First-principles data

According to PBE, the point defect P_S in a sheet of MoSSe (P doping level: 25%) has a thickness d from the bottommost to the topmost atom of 3.363 Å, an average nearest-neighbor distance at the 3-coordinate dopant site of 2.424 Å and a relative variation of the area per atom of 1.121 %.

According to LDA, the point defect Sb_Ga× in ordered Ga₀.₅Al₀.₅Sb [R3m, No. 160] (28-site supercell) has a mean radial shift ⟨Δr⟩ of the defect's first neighbours (negative if inward) of 0.279 Å and a maximum host-atom displacement of 0.302 Å.

According to optB88-vdW, the (010) surface of Cu₂NiPt [C2/m, No. 12] (film thickness 3.9 Å) has a net magnetization of 0.22 μB/atom.

At the LDA level, the point defect Si_Bi (site 2 of 3) in a sheet of In₂SbBi (substitution level 1/6) (remark: doubtful: it includes the strain energy of another functional's geometry) shows a substitutional energy of 1.22 eV.

At the RPBE level, a freestanding sheet of Rh₂Ta₂TeS₇ (remark: doubtful: it includes the strain energy of another functional's geometry) shows a ΔE_mix vs. isostructural 2D TaRhTe₄ and 2D TaRhS₄ of -39.86 meV atom⁻¹.

At the PBEsol level, Ti2SiGe [P21/m] shows a formation enthalpy of -0.76 eV/atom.

According to PBE+U, Zn₅Cd₂STe₆ [R3m, No. 160] has a theoretical largest eigenvalue gap in the neighborhood of the Fermi level of 0.300 eV and a theoretical energy separation between the highest filled and lowest empty states of 0.300 eV.

According to PBE+D3(BJ), Al₂LuLaO₆ [R3, No. 146] (remark: doubtful: it includes the strain energy of another functional's geometry) has a formation enthalpy of -3.31 eV/atom.